Formula; Space group; System; Functional; Result
Zn2OS; #122; -; r2SCAN+rVV10; calculated E_g^dir 1.71 eV
Rb2TlGaO4; #82; -; HSE; "calculated E_g^dir 2.79 eV; calculated fundamental gap including spin–orbit effects 2.80 eV"
tetragonal TlInTe2; I4/mcm; -; r2SCAN+rVV10; calculated E_g^dir 0.93 eV
Ga3Te4I; #5; -; HSE; calculated E_g^dir 1.98 eV
Cs6LiTl5Sn7; #1; -; HSE; "calculated E_g^dir 1.19 eV; calculated fundamental gap including spin–orbit effects 1.13 eV"
Sr3Mn2Sc2As2O5; #139; -; HSE; "calculated E_g^dir 1.86 eV; volumetric mass density 4.89 g/cm3"
ScP3N6; P-1; no spin; r2SCAN+rVV10; calculated E_g^dir 3.26 eV
Zn9Be2Mn2As2Te10; #137; -; HSE; "calculated E_g^dir 1.84 eV; calculated fundamental gap including spin–orbit effects 1.56 eV"
Be2AlGe2N5; #20; -; r²SCAN; calculated E_g^dir 3.77 eV
KCuS; #139; -; HSE; calculated E_g^dir 3.10 eV
Mg8Fe2O11; P-3m1; -; HSE; calculated E_g^dir 2.90 eV
Y2Zr5O13; #1; -; HSE; "calculated E_g^dir 5.62 eV; calculated fundamental gap including spin–orbit effects 5.54 eV"